TaW3 (Fm-3m), isolated Sn solute atom / DFT-r2SCAN (remark: it replaces W; with a chemical potential of -0.03 eV for the replaced atom) / heat of solution from its element: 1.73 eV
orthorhombic MnCoSi, isolated Mg solute atom / DFT-r2SCAN (remark: it replaces Mn; with a chemical potential of -0.43 eV for the replaced atom) / heat of solution from its element: 0.48 eV
SnGe3 (P-4m2), isolated P solute atom / DFT-r2SCAN (remark: it replaces Ge; with a chemical potential of 0.0 eV for the replaced atom) / heat of solution from its element: 0.37 eV
Y5Sn3 (P63/mcm), isolated Mn solute atom / DFT-r2SCAN (remark: it replaces Sn; with a chemical potential of -2.31 eV for the replaced atom) / heat of solution from its element: 0.41 eV
NaLuPd6O8 (Pm-3), isolated Ti solute atom / DFT-r2SCAN (remark: it replaces Lu; with a chemical potential of -8.29 eV for the replaced atom) / heat of solution from its element: -5.54 eV
B20 CoSi (P213), dilute Sb solute / DFT-r2SCAN (remark: it replaces Si; with a chemical potential of -0.96 eV for the replaced atom) / heat of solution from its element: 2.02 eV
HfTiN2 (P4/mmm), dilute oxygen replacing nitrogen / DFT-r2SCAN (remark: with a chemical potential of -2.92 eV for the replaced atom) / heat of solution from its element: -4.59 eV
HfMoN2 (Pnma), isolated Si solute atom / DFT-r2SCAN (remark: it replaces Mo; with a chemical potential of 0.0 eV for the replaced atom) / heat of solution from its element: 1.55 eV
Mn3Pd5 (Cmmm), dilute Si solute / DFT-r2SCAN (remark: it replaces Mn; with a chemical potential of -0.88 eV for the replaced atom) / heat of solution from its element: -1.53 eV
MnCu3 (Pm-3m), dilute Al solute / DFT-r2SCAN (remark: it replaces Mn; with a chemical potential of -0.18 eV for the replaced atom) / heat of solution from its element: -1.01 eV
2H-TaS2 (P63/mmc), dilute Zr solute on Ta's site / r2SCAN+rVV10 (remark: with a chemical potential of -3.16 eV for the replaced atom) / heat of solution from its element: -3.91 eV
SrNi4Sn2 (I4/mcm), isolated Au solute atom / DFT-r2SCAN (remark: it replaces Ni; with a chemical potential of 0.0 eV for the replaced atom) / heat of solution from its element: 0.07 eV
CuAu-type NiPt, isolated La solute atom / DFT-r2SCAN (remark: it replaces Ni; with a chemical potential of -0.16 eV for the replaced atom) / heat of solution from its element: -0.05 eV
Mn2Co2Al7 (C2/m), isolated Si solute atom / DFT-r2SCAN (remark: it replaces Al; with a chemical potential of -0.24 eV for the replaced atom) / heat of solution from its element: -0.21 eV
omega-hafnium, isolated Cu solute atom / DFT-r2SCAN (remark: it replaces Hf) / heat of solution from its element: 0.41 eV / change of volume: -8.1 Å³ per solute atom
ScRh6P4 (P-6), isolated Hf solute atom / DFT-r2SCAN (remark: it replaces Sc; with a chemical potential of -2.75 eV for the replaced atom) / heat of solution from its element: -1.92 eV